First-principles data

* topaz-type Al2GeO4F2, S_F: r2SCAN with HSE06 band edges (remark: further charges may be stable) E(0/-) - E_VBM 3.92 eV, E_CBM - E(0/-) 2.55 eV
* La2Sn2O7 pyrochlore: r2SCAN volume 14.0 A^3/atom